First-principles data

transition-state theory on HSE06-D3(BJ)//r²SCAN+rVV10 gives the reaction BH2* + H* → BH* + H2(g) (elimination from an adsorbed fragment; the group's H leaves with the other site's H, and its B atom bonds to that site) at two bonded surface atoms (Si-BH2 and Si-H) on otherwise passivated Si(110):H surface (slab area 1.25 nm² per cell) (remark: not checked against measurements; an unconfirmed saddle) a log10 of the barrier-crossing rate constant (k in s⁻¹) at 400 °C of -0.6, a log10 of the barrier-crossing rate constant (k in s⁻¹) at 600 °C of 2.9, a log10 of the barrier-crossing rate constant (k in s⁻¹) at 800 °C of 5.1 and a log10 of the barrier-crossing rate constant (k in s⁻¹) at 1000 °C of 6.6.